Computed values

At the PBEsol level, Pt4Se3SO16 (space group Imm2, no. 44) shows a formation energy per atom of -0.61 eV/atom. At the PBEsol level, Li substituting for Al (site 2 of 3) in MoAl5 (space group P6322) (10% Li) shows a DOS near EF (about ±0.4 eV) of 0.515 states/eV per atom. According to PBEsol, a neutral Sn-on-In antisite defect (site 1 of 3) in Sr2Ag3In4Sn (space group P-4m2, no. 115) (30-atom cell) has a DOS near EF (about ±0.4 eV) of 0.391 states/eV per atom. According to PBEsol, Mg2Cd2HgSeTe4 (space group C2, no. 5) has a hole effective mass (harmonic mean over directions) of 0.224 m_0, an arithmetic mean of the Voigt and Reuss shear moduli of 13.42 GPa, a modulus of elasticity (Hill average) of 36.32 GPa, a highest Γ-point phonon frequency of the simulation cell of 272.2 cm-1, an energy of mixing ΔE_mix (reference states: Cd4HgSeTe4 and Mg4HgSeTe4, both in space group I-4) of 1.212 meV/atom and a Poisson's ratio (Voigt–Reuss–Hill average) of 0.353. At the PBEsol level, CaMg5P4 (11-20) (space group P-3m1, no. 164) (8.4 Å film) shows an electron affinity χ of 3.16 eV. According to r²SCAN+SOC, a Mg substitutional on Ir in A15 Cr3Ir (12.5% Mg) has a DOS near EF (about ±0.4 eV) of 1.184 states/eV per atom. According to LDA, a freestanding sheet of PbZnSeTe (space group P3m1, no. 156) (2 layers) (remark: doubtful) has an electron affinity χ of 4.92 eV. According to HSEsol, Ir8In (space group I4/mmm, no. 139) has a DOS near EF (about ±0.4 eV) of 0.744 states/eV per atom.